First-principles data

ZnGe3Si4As2 in I-4m2 | DFT (r2SCAN) | volume: 21 Å³/atom
Sn₂Pb₂Sr in Cmcm, orthorhombic | DFT (r2SCAN) | volume: 31 Å³/atom
Hf5OsGe3 in P63/mcm | DFT-PBEsol | volume: 18 Å³/atom
AlBiBa₂Te₃Se₂ in Pnma, orthorhombic | DFT (r2SCAN) | volume: 35 Å³/atom